Computed values

With SevenNet-0 (machine-learned potential), we obtain for monoclinic GaAlO₃ (Cm) an E_f of -2.5 eV/atom.

With PBE+D3(BJ), we obtain for ZrSeTe (C2/m) an E_f of -1.1 eV/atom.

With DFT-PBEsol, we obtain for triclinic RuPtNi₂Si₂Ge₂ (P1) (superlattice, 2/2 stacking) an E_f of -0.5 eV/atom.

Calculations on trigonal ZnCdSeTe (P3m1) (superlattice, 2/2 stacking) with PET-OMat-S (machine-learned potential) yield an E_f of -0.5 eV/atom.

Calculations on tetragonal WCo₂Al (P4/mmm) with DFT-PBEsol (remark: doubtful: it includes the strain energy of another functional's geometry) yield an E_f of -0.1 eV/atom.

With DFT-PBEsol, we obtain for orthorhombic Co₂Pd₂BiSbAs₂ (Pmm2) (superlattice, 2/2 stacking) an E_f of -0.2 eV/atom.

Calculations on SnPbSi4Ge6 (Pmm2) (1 + 1 superlattice) with DFT-PBEsol yield an E_f of 0.1 eV/atom.

With optB88-vdW, we obtain for trigonal Hg₂MgZnS₄ (P3m1) (superlattice, 1/1 stacking) (remark: doubtful: it includes the strain energy of another functional's geometry) an E_f of -0.7 eV/atom.

Calculations on an ultrathin sheet of WSSe with DFT-r2SCAN (remark: doubtful: it includes the strain energy of another functional's geometry) yield an E_f of -0.7 eV/atom.

Calculations on HfZrCN (P3m1) (2 + 2 superlattice) with DFT (LDA) (remark: doubtful: it includes the strain energy of another functional's geometry) yield an E_f of -1.4 eV/atom.

Calculations on hexagonal Ba₂Ag₂BiAs (P6̄m2) (superlattice, 1/1 stacking) with DFT-PBEsol yield an E_f of -0.7 eV/atom.

Calculations on CoPtPdNi (Pmmm) with MACE-MPA-0 (machine-learned potential) yield an E_f of 0.0 eV/atom.

Calculations on an ultrathin sheet of GeSe₂ with DFT-PBE (remark: doubtful: it includes the strain energy of another functional's geometry) yield an E_f of -0.1 eV/atom.

Calculations on orthorhombic HfTiTa₂N₄ (Pmm2) (superlattice, 1/1 stacking) with DFT-PBEsol (remark: doubtful: it includes the strain energy of another functional's geometry) yield an E_f of -1.5 eV/atom.

Calculations on monoclinic NbW₂CrAsP (Pm) (superlattice, 2/2 stacking) with DFT-r2SCAN (remark: doubtful: it includes the strain energy of another functional's geometry) yield an E_f of -0.1 eV/atom.

Calculations on trigonal CdZnSSe (P3m1) with MACE-MPA-0 (machine-learned potential) yield an E_f of -0.7 eV/atom.